Simulation summary

one H atom on free-standing monolayer h-BN with a four-atom hole (one B and its three neighbours) | r²SCAN+rVV10 (remark: bonds of the sheet break open; only between two bound sites, not for getting free; leaving the opening costs more) | zero-point correction to the barrier to pass through the sheet from where it lands: -0.06 eV
the reaction SiH2I2* → SiHI2* + H* on Si-terminated PtSi(011) (axes b < a < c) precovered with 17.7 Pt per nm², 1.58 nm² cell | rev-vdW-DF2 (remark: not checked against measurements; an adsorbed state may be short-lived; it may split as it lands; a pose with a barely broken bond is lower) | reaction energy (each species adsorbed separately): -1.18 eV
dissociation of adsorbed Co(CH2CHCH2)(CO)3 into adsorbed Co(CH2CHCH2)(CO)2 and CO on Si-terminated CoSi2(111) with 6.1 preadsorbed Co atoms per nm², simulation cell of 1.49 nm² in the surface plane | harmonic transition-state theory on optB88-vdW//rev-vdW-DF2 (remark: the same calculation in rev-vdW-DF2 missed its lab check on clean surfaces' barriers; a bond is so stretched that an adsorbate may be little more than its pieces; the barrier may be far too high, as the path may not begin at the reactant's lowest pose; may be too fast, as any rise to the separated fragments isn't counted) | log10 of the forward rate constant in s⁻¹ (200 °C): 6.0 | log10 of the forward rate constant in s⁻¹ (300 °C): 7.1 | log10 of the forward rate constant in s⁻¹ (400 °C): 7.9
bare Mo(110) surface, band of the skeletal bend at CH bonded to two C and two Mo (one mode per cell) at the reacting site after the step Pt(MeCp)Me3 → Pt(MeCp)Me2* + Me*, lateral cell size 1.1 nm² | DFT (PBEsol) (remark: such values missed their lab check in r2SCAN+rVV10; other bonds also changed, which the equation doesn't show; the product may have lower forms) | harmonic wavenumber: 621 cm-1